First-principles data

* BaAgO4 (space group P-1): DFT (r2SCAN) formation energy -1.0 eV per atom
* CdSbCl (space group P21/m, no. 11): r²SCAN+D3(BJ) (remark: doubtful: it relaxed to a cell whose proportions differ from the given one's by over 8%; without LO-TO splitting) highest Γ-point phonon frequency 221 cm⁻¹
* wurtzite AlN (space group P63mc), +1.12% shear strain between [0001] and [11-20]: r²SCAN+D3(BJ) strain energy 0.501 meV per atom, shear stress σs 1.388 GPa
* Rh4Ni (space group Immm, no. 71): DFT (r2SCAN) lowest ω_opt(Γ) (< 0 if imaginary) 117.6 cm⁻¹
* MgZn5Se6 (space group P3m1, no. 156): PET-MAD-S 1.6 (machine-learned potential) formation energy -1.0 eV per atom
* Mo3AlCN (space group P-3m1, no. 164), at the lattice parameters of Ti3AlCN: DFT-PBEsol near-Fermi-level density of states (DOS, window half-width ≈ 0.4 eV) 0.760 states/eV per atom
* Al3As2Bi (space group Imm2): DFT-PBEsol crystallographic density Dx 4.771 g/cm3, average nearest-neighbor distance ⟨dNN⟩ 2.501 Å, cell length a 4.165 Å, b 12.49 Å, c-axis length 5.886 Å, average distance from the Bi site to its 4 nearest neighbors 2.703 Å
* NiPbO3 (space group R-3): DFT-PBEsol volume 15 A^3/atom
* IrSnSe (space group P21/c, no. 14): SevenNet-0+D3(BJ) (machine-learned potential) (remark: without LO-TO splitting) highest Γ-point phonon frequency 238 cm⁻¹
* Sr2SiF8 (space group C2/m), +3% uniaxial strain along [001]: DFT (r2SCAN) strain energy 4.268 meV per atom, uniaxial stress σ (positive in tension) 3.142 GPa
* Sc2Ag3 (space group I4/mmm, no. 139), at 5 GPa: hybrid DFT (HSE06) near-Fermi-level density of states (DOS, window half-width ≈ 0.2 eV) 0.463 states/eV per atom
* TeSe2 (space group C2/m, no. 12), +1% uniaxial deformation along [001]: r²SCAN+D3(BJ) (remark: without LO-TO splitting) highest Γ-point phonon frequency 221 cm⁻¹
* SnTiF6 (space group Fm-3m, no. 225): DFT (r2SCAN) (remark: doubtful) average electron effective mass 5.15 mₑ
* CaTlSbBr6 (space group P312, no. 149): r²SCAN+SOC directional harmonic mean hole mass ⟨1/mh*⟩⁻¹ 1.713 mₑ
* B2Cl3I3 (space group P-6, no. 174): optPBE-vdW (remark: without LO-TO splitting) highest Γ-point phonon frequency 887 cm⁻¹
* zinc-blende tin carbide: PET-OMAD-S (machine-learned potential) modulus of rigidity (Hill average) 80.24 GPa, Hill-averaged Young's modulus 199.1 GPa, highest zone-center phonon frequency of the computed cell 626.7 cm⁻¹, alloy formation energy referenced to the Fd-3m phases of carbon and tin 755.3 meV per atom, Voigt-Reuss-Hill Poisson ratio ν_VRH 0.241, isotropic aggregate VP 5.875 km/s
* CaLi2As2 (space group P-3m1, no. 164): DFT-PBEsol (remark: without LO-TO splitting) highest Γ-point phonon frequency 388 cm⁻¹
* HfZrGe2O8 (space group I-4m2, no. 119): DFT-PBEsol static dielectric constant 14
* B5P3NSb (space group R3m, no. 160): PET-OMat-S (machine-learned potential) c11 62.74 GPa, c12 278.8 GPa, c13 63.44 GPa, c33 376.7 GPa, c44 86.79 GPa
* Li2CdSnSe2Te2 (space group C2, no. 5): DFT (r2SCAN) volume 29 A^3/atom
* LiBaGaBi2 (space group I-4m2): DFT (r2SCAN) near-Fermi-level density of states (DOS, window half-width ≈ 0.2 eV) 0.083 states/eV per atom
* InGaAl4N3P3 (space group Cm, no. 8), +1.5% uniaxial deformation along [100]: hybrid DFT (HSE06) calculated energy band gap 0.9 eV
* InAlAsBi (space group P2221): DFT (LDA) formation energy -0.1 eV per atom
* Au2CuSn (space group R3m, no. 160), -1.5% equibiaxial strain in (10-10): SG4 volume 18 A^3/atom